First-principles data

C6H22F4N2Sn (space group P-1, triclinic)
functional: LDA
remark: doubtful: it includes the strain energy of another functional's geometry
energy of formation: -0.69 eV/atom

Sc2Rh4ZnPb (space group R-3m, rhombohedral)
functional: MS-B86bl
remark: doubtful: it includes the strain energy of another functional's geometry
energy of formation: -0.71 eV/atom

Ti3V3MoFe (space group R-3, rhombohedral)
functional: r²SCAN
volume: 14.4 Å³/atom

V2Ti3Si4 (space group P2_1/c, monoclinic)
functional: v2-sregTM
density of states within about 0.4 eV of the Fermi level: 0.508 states/eV per atom

Ti3In5 (space group Pmmm)
functional: GGA-PBEsol
energy of formation: -0.17 eV/atom

KNaSrCaBr6 (space group R3, rhombohedral)
functional: PBEsol+D3(BJ)
computed smallest direct gap: 4.594 eV

Ta6PdPt (space group Pm-3, cubic)
functional: revTPSS
volume: 17.0 Å³/atom

ReCoGe (space group P-62m), on the lattice of MnCoGe
functional: r²SCAN
remark: doubtful: it relaxed to a cell whose proportions differ from the given one's by over 8%
density of states within about 0.2 eV of the Fermi level: 0.693 states/eV per atom
spin polarisation near the Fermi level: 9.61 %
largest spin moment on one atom: 1.363 μB